Computed values

| Formula | Symmetry | Theory | Remark | Result |
|---|---|---|---|---|
| Pt2Cu5Ge | Pbam, orthorhombic | PBEsol | - | density of states within about 0.4 eV of the Fermi level 0.344 states/eV per atom; shear modulus (Hill average) 52.46 GPa; Young's modulus (Hill average) 144.1 GPa; Poisson's ratio (Hill average) 0.373; longitudinal speed of sound in a polycrystal 4.510 km/s; transverse speed of sound in a polycrystal 2.029 km/s |
| 1T-SiTe2 | P-3m1 | rev-vdW-DF2 | doubtful | density of states within about 0.4 eV of the Fermi level 0.425 states/eV per atom |